[one-shot HSE06 on r²SCAN+rVV10 orbitals and geometries] a free-standing (100) film of 6 cation layers cut from polar orthorhombic (Pca21) HfO2, polar axis c, with 2 NH3 taken up on each face per 25 Å² cell (remark: not checked against measurements; it may have no barrier to the lower form; sensitive to the arrangement of H; only metastable): change in ionisation energy from the bare film (from the bulk band edge, mean of both faces) = -3.32 eV